First-principles data

| crystal | case | method | remark | result |
|---|---|---|---|---|
| an extra C atom in amorphous W2C | mean over cells, without zero-point energy | PBEsol on rescaled r2SCAN geometries | not checked against measurements; a learned potential made the glass | solution energy per solute atom at the energetically preferred site, with respect to diamond -0.18 eV |
| additional C atom in a-Ru<sub>37</sub>Ta<sub>37</sub>N<sub>26</sub> | in one cell, at the most stable site, with nearby atoms Ru 2.05, Ru 2.12, Ta 2.13, Ru 2.16, Ta 2.29, Ta 2.29 Å away, without zero-point energy | RPBE on rescaled r2SCAN geometries | not checked against measurements; a learned potential made the glass | solution energy per solute atom at the energetically preferred site, with respect to diamond -0.32 eV |
| additional N atom in a-Ru<sub>37</sub>Ta<sub>37</sub>N<sub>26</sub> | in one cell, at the most stable site, with nearby atoms Ta 2.05, Ta 2.05, Ta 2.09, Ru 2.17 Å away, without zero-point energy | RPBE on rescaled r2SCAN geometries | not checked against measurements; a learned potential made the glass | solution energy per atom at the energetically most favourable site, relative to N<sub>2</sub>(g) -0.84 eV |
| additional N atom in a-Ru<sub>80</sub>P<sub>20</sub> | not ZPE-corrected, lowest-energy site of one cell, surrounding Ru atoms at 1.91, 1.91, 1.95 and 1.99 Å | RPBE on rescaled r2SCAN geometries | not checked against measurements; a learned potential made the glass | solution energy per atom at the energetically most favourable site, relative to N<sub>2</sub>(g) 0.71 eV |